Calculated properties

amorphous Ta2O5 surface bearing 4.7 OH groups per nm², HfCl4 adsorbed on a full inhibitor layer of aniline (bound by aniline + OH* → C6H6N* + H2O; 3.9 per nm²), less one molecule per cell,, cell footprint 1.27 nm² by r²SCAN+rVV10 (remark: not checked against measurements; one patch of a glass that a learned potential made; the slab has a lower form) -> molecular adsorption energy (negative if bound) -1.14 eV
bare Mo(110), tetrakis(dimethylamido)hafnium adsorbed on a full inhibitor layer of pyridine (bound by pyridine → C5H4N* + ½ H2; 4.6 per nm²), 1.54 nm² cell by r²SCAN+rVV10 (remark: not checked against measurements) -> molecular adsorption energy (negative if bound) -0.70 eV
bare TiN(100) surface, RuO4 adsorbed on a full inhibitor layer of pivalic acid (bound by tBuCOOH → C5H9O2* + ½ H2; 3.9 per nm²), less one molecule per cell,, cell footprint 1.78 nm² by r²SCAN+rVV10 (remark: not checked against measurements; its electronic state is in doubt) -> molecular adsorption energy (negative if bound) -4.73 eV
amorphous SiO2 surface bearing 4.1 OH groups per nm², triethylaluminium adsorbed on a full inhibitor layer of (dimethylamino)trimethylsilane (bound by SiMe3(NMe2) + H* → SiC3H9* + C2H7N; 2.8 per nm²), cell footprint 1.45 nm² by ωB97M-V//r²SCAN+rVV10 (remark: not checked against measurements; one patch of a glass that a learned potential made; the slab has a lower form) -> molecular adsorption energy (negative if bound) -0.79 eV
hydroxylated (0001) surface of hexagonal La2O3 with 10.0 OH groups per nm², (dimethylamino)trimethylsilane adsorbed, cell footprint 1.20 nm² by HSE06-D3(BJ)//r²SCAN+rVV10 (remark: not checked against measurements; the slab has a lower form; the surface has many forms, and lower ones may exist) -> molecular adsorption energy (negative if bound) -0.97 eV
bare Ru(0001), dichlorobis(cyclopentadienyl)hafnium adsorbed, 1.01 nm² cell by RPBE//r²SCAN+rVV10 (remark: not checked against measurements) -> molecular adsorption energy (negative if bound) 0.90 eV
amorphous Si3N4 with 4.3 F and 4.3 NH per nm², (cyclopentadienyl)tris(dimethylamido)hafnium adsorbed, 1.16 nm² cell by r²SCAN+rVV10 (remark: not checked against measurements; one patch of a glass that a learned potential made; the adsorbed molecule has a nearly broken bond; the slab has a lower form) -> molecular adsorption energy (negative if bound) -1.12 eV
Si(100)-(2×1), with one Cl on each dimer atom, butanethiol adsorbed, 1.18 nm² cell by rev-vdW-DF2//r²SCAN+rVV10 (remark: not checked against measurements) -> molecular adsorption energy (negative if bound) -0.33 eV
clean (110) facet of W, H2O adsorbed on a full inhibitor layer of hexanethiol (bound by HexSH → C6H13S* + ½ H2; 6.1 per nm²), cell footprint 1.48 nm² by r²SCAN+rVV10 (remark: this method missed its lab check on layers' densities and losses; includes a rearrangement of the surface; the reference surface relaxed to a lower form) -> molecular adsorption energy (negative if bound) -0.16 eV
Ru(0001) surface covered by disordered RuO2 with 3.8 OH/nm² (Ru native-oxide model), acetylacetone (enol) adsorbed, cell footprint 1.57 nm² by RPBE//r²SCAN+rVV10 (remark: not checked against measurements; its electronic state is in doubt; one patch of a glass that a learned potential made) -> molecular adsorption energy (negative if bound) 0.66 eV
clean (111) facet of Pt, butanethiol adsorbed, cell footprint 1.07 nm² by rev-vdW-DF2//r²SCAN+rVV10 (remark: this method missed its lab check on desorption; its electronic state is in doubt) -> molecular adsorption energy (negative if bound) -1.67 eV
amorphous HfO2 with 6.7 OH per nm², tetrakis(dimethylamido)hafnium adsorbed on a full inhibitor layer of aniline (bound by aniline + OH* → C6H6N* + H2O; 4.2 per nm²), less one molecule per cell,, 1.19 nm² cell by HSE06-D3(BJ)//r²SCAN+rVV10 (remark: not checked against measurements; one patch of a glass that a learned potential made) -> molecular adsorption energy (negative if bound) -1.01 eV
amorphous Al2O3 surface bearing 7.2 OH groups per nm², trimethylaluminium adsorbed on a full inhibitor layer of bis(dimethylamino)dimethylsilane (bound by SiMe2(NMe2)2 + H* → SiC4H12N* + C2H7N; 1.8 per nm²), less one molecule per cell,, cell footprint 1.11 nm² by ωB97M-V//r²SCAN+rVV10 (remark: not checked against measurements; includes a rearrangement of the surface; one patch of a glass that a learned potential made; the slab has a lower form) -> molecular adsorption energy (negative if bound) -1.78 eV
amorphous WO3 with an OH density of 4.1 nm⁻², as a model of native W oxide, tetrakis(dimethylamido)hafnium adsorbed on a full inhibitor layer of trimethoxy(propyl)silane (bound by Si(nPr)(OMe)3 + H* → SiC5H13O2* + CH4O; 2.0 per nm²), less one molecule per cell,, cell footprint 1.46 nm² by optB88-vdW//r²SCAN+rVV10 (remark: not checked against measurements; one patch of a glass that a learned potential made) -> molecular adsorption energy (negative if bound) -1.42 eV
amorphous MoO3 surface bearing 4.1 OH groups per square nanometer, a model of the native oxide on Mo metal, MoO2Cl2 adsorbed on a full inhibitor layer of acetylacetone (enol) (bound by Hacac + OH* → C5H7O2* + H2O; 4.1 per nm²), less one molecule per cell,, cell footprint 1.46 nm² by HSE06-D3(BJ)//r²SCAN+rVV10 (remark: not checked against measurements; it binds more strongly between the inhibitors; one patch of a glass that a learned potential made; the inhibitor has turned some surface atoms into loose molecules, and may etch) -> molecular adsorption energy (negative if bound) -0.73 eV
amorphous TiO2 surface bearing 4.1 OH groups per nm², butanal adsorbed, cell footprint 1.46 nm² by r²SCAN+rVV10 (remark: not checked against measurements; one patch of a glass that a learned potential made) -> molecular adsorption energy (negative if bound) -1.23 eV
wurtzite CoO(0001) with 5.7 bridging OH per nm² (a model of cobalt's native oxide), pyridine adsorbed, 1.40 nm² cell by optB88-vdW//r²SCAN+rVV10 (remark: not checked against measurements; includes a rearrangement of the surface; this method nearly closes the oxide's gap) -> molecular adsorption energy (negative if bound) -1.20 eV
clean (111) facet of Cu, H2O adsorbed on a full inhibitor layer of butylphosphonic acid (bound by BuPO3H2 → PC4H10O3* + ½ H2; 5.4 per nm²), cell footprint 1.48 nm² by optB88-vdW//r²SCAN+rVV10 (remark: r2SCAN+rVV10 missed its lab check on layers' densities and losses; includes a rearrangement of the surface) -> molecular adsorption energy (negative if bound) 0.03 eV